First-principles data

According to r2SCAN, an O atom (bonded to 2 Ga and 1 Zn; 2.84 Å from the defect) at an O vacancy holding two H (charge +2; as one H on metal and a hydroxyl; the missing O was bonded to 2 In and 1 Ga; nearest metals Ga at 1.7 Å, In at 2.0 Å, In at 2.4 Å, Ga at 3.3 Å and Zn at 3.8 Å) in low-density amorphous InGaZnO4 (4.75 g/cm³) (remark: not checked against measurements; a learned potential made the glass; without the cell's charged background, about 0.2 eV higher per unit of positive charge; with the core hole its sign may differ) has an initial-state oxygen 1s core-electron binding energy minus its mean value in the film without defects of 0.19 eV and an initial-state O 1s core-level binding energy shift relative to the same atom in the defect-free structure of 0.33 eV.